First-principles data

the Pd-In-Sn compound Pd$_3$InSn$_2$ (P$\bar{6}$m2) (external pressure of 3 GPa) was studied in SOGGA11, where its calculated band gap equals 0.0 eV.
Within DFT (LDA), molybdenum rhenium sulfide (MoReS$_4$) (P$\bar{6}$m2) is found to have a density of states within about 0.2 eV of the Fermi energy of 0.640 states/eV per atom and a largest atomic spin magnetic moment of 0.000 Bohr magnetons.
Within PET-OMat-S (machine-learned potential), the Ca-Pt-Al compound Ca$_2$Pt$_2$Al (Immm) is found to have a cell volume per atom of 22 Å³/atom.
Within HISS+SOC, the Ti-Ta compound TiTa (Pmmn) (in the unit cell of TiMo) is found to have a density of states within about 0.2 eV of the Fermi energy of 0.773 states/eV per atom.
In$_6$P$_4$AsSb (P3m1) (biaxially strained by -3% in the (0001) plane) was studied in DFT-PBEsol, where its cell volume per atom equals 26 Å³/atom.
tantalum titanium selenide (TaTi$_2$Se$_6$) (C2/m) was studied in HSE06+D3(BJ), where its cell volume per atom equals 21 Å³/atom.
Within r²SCAN+D3(BJ), Pt3SSe5 (P31m) is found to have an a-axis lattice constant of 6.405 angstrom, a c-axis lattice parameter of 5.225 angstrom, a crystallographic density D$_x$ of 9.053 g cm⁻³, a mean nearest-neighbour distance of 2.466 angstrom, a shortest S nearest-neighbour distance of 2.413 angstrom and a longest S bond length in the first coordination shell of 2.413 angstrom.
Within MS2, niobium oxide (Nb$_4$O$_5$) (P4$_2$/nmc) (biaxially strained by +2.4% in the (100) plane) is found to have a density of states within about 0.4 eV of the Fermi energy of 0.352 states/eV per atom.